{"compound": "Ir(Me-amd)(CO)2 adsorbed on Ir(111) precovered with 23.6 B per nm²", "system": "1.61 nm² cell, Me-amd: N,N'-dimethylacetamidinate", "method": "rev-vdW-DF2", "remark": "the surface itself rearranges; the layer rearranges into a higher form than its reference, and a lower one may exist; the search may have missed a lower arrangement of the layer", "minimum adsorbate–surface Ir–B distance [angstrom]": 2.14, "minimum adsorbate–surface C–B distance [angstrom]": 1.54, "minimum adsorbate–surface O–B distance [angstrom]": 1.49, "longest iridium-nitrogen bond length in the adsorbate [angstrom]": 2.15, "longest carbon-nitrogen bond length in the adsorbate [angstrom]": 1.44, "internal C-C bond length of the adsorbate [angstrom]": 1.49}